Computed values

r2SCAN gives the (10-1) surface of Ca5Si2O8(CO3) [P21/c] (ending in 2 Ca over CaO2) a depth of empty surface states below the conduction band minimum of 1.64 eV and a mean in-plane tensile surface stress of -0.4 N/m.